With GGA-PBEsol, we obtain for CrPt (Pmma) ((001) biaxial strain, ε = -3%) a volume of 12.7 Å³/atom.
With GGA-PBEsol, we obtain for lead zinc tungstate (I4/m) (pressurized to 12 GPa) a volume of 11.8 Å³/atom.